First-principles data

Crystal  Case  Theory  Remark  Result
amorphous In-Ga-Zn oxide (In:Ga:Zn = 10:1:1)  In atom (bonded to 5 O; 2.52 Å from the defect) at an O vacancy (charge 0; the missing O was bonded to 4 In; nearest metals In at 2.0 Å, In at 2.0 Å, In at 2.5 Å, In at 3.0 Å and Zn at 3.4 Å)  HSE06 on r2SCAN geometries  such values missed their lab check, which had only other elements; a learned potential made the glass; it may ionize in a larger cell  ¹¹⁵In quadrupole coupling C_Q (eQV_zz/h) -383 MHz
amorphous indium zinc oxide with an atomic In:Zn ratio of 1:3  In atom (bonded to 6 O; 3.51 Å from the defect) at interstitial H (charge -1; as H on metal; nearest metals In at 2.0 Å, In at 2.1 Å, Zn at 2.4 Å, Zn at 2.6 Å and Zn at 2.7 Å)  LAK on r2SCAN geometries  such values missed their lab check, which had only other elements; a learned potential made the glass; usually not the lowest form at this charge  ¹¹⁵In quadrupole coupling C_Q (eQV_zz/h) 153 MHz
InGaZnO4 (amorphous, low density, 4.75 g/cm³)  In atom (bonded to 5 O at 2.07 to 2.23 Å), no defects, quench #2  LAK on r2SCAN geometries  such values missed their lab check, which had only other elements; a learned potential made the glass; the sign means little, as η is near 1  ¹¹⁵In quadrupole coupling C_Q (eQV_zz/h) 192 MHz
amorphous In-Ga-Zn oxide (In:Ga:Zn = 1:3:6)  In atom (bonded to 5 O; 3.65 Å from the defect) at an O vacancy (charge 0; the missing O was bonded to 2 In, 1 Ga and 1 Zn; nearest metals Zn at 1.8 Å, In at 1.8 Å, Ga at 2.3 Å, In at 2.6 Å and Zn at 3.3 Å)  HSE06 on r2SCAN geometries  such values missed their lab check, which had only other elements; a learned potential made the glass; it may ionize in a larger cell  ¹¹⁵In quadrupole coupling C_Q (eQV_zz/h) 235 MHz
amorphous oxide with a metal composition of In:Ga:Zn = 4:1:1  In atom (bonded to 6 O; 3.15 Å from the defect) at interstitial H (charge +1; as a hydroxyl; nearest metals In at 2.5 Å, In at 2.6 Å, In at 2.8 Å, Ga at 3.1 Å and In at 3.1 Å)  HSE06 on r2SCAN geometries  such values missed their lab check, which had only other elements; a learned potential made the glass  ¹¹⁵In quadrupole coupling C_Q (eQV_zz/h) -269 MHz
amorphous oxide with a metal composition of In:Ga:Zn = 3:2:1  In atom (bonded to 5 O; 3.15 Å from the defect) at interstitial H (charge -1; as H on metal; nearest metals Zn at 1.8 Å, In at 1.9 Å, Ga at 2.9 Å, Zn at 3.1 Å and In at 3.1 Å)  LAK on r2SCAN geometries  such values missed their lab check, which had only other elements; a learned potential made the glass; usually not the lowest form at this charge  ¹¹⁵In quadrupole coupling C_Q (eQV_zz/h) 204 MHz
amorphous oxide with a metal composition of In:Ga:Zn = 2:1:2  In atom (bonded to 5 O at 2.11 to 2.33 Å), no defects, quench #1  r2SCAN with semicore states  such values missed their lab check, which had only other elements; a learned potential made the glass  ¹¹⁵In quadrupole coupling C_Q (eQV_zz/h) 168 MHz
amorphous oxide with a metal composition of In:Ga:Zn = 3:1:1  In atom (neighbours O at 2.10, 2.13, 2.15, 2.17 and 2.44 Å; nearest metal Zn at 2.90 Å; 2.28 Å from the defect) at an O vacancy (charge +2; the missing O was bonded to 4 In; nearest metals In at 2.3 Å, In at 2.4 Å, In at 2.5 Å, In at 2.6 Å and In at 3.6 Å)  HSE06 on r2SCAN geometries  such values missed their lab check, which had only other elements; a learned potential made the glass  ¹¹⁵In quadrupole coupling C_Q (eQV_zz/h) -229 MHz; electric field gradient asymmetry parameter 0.42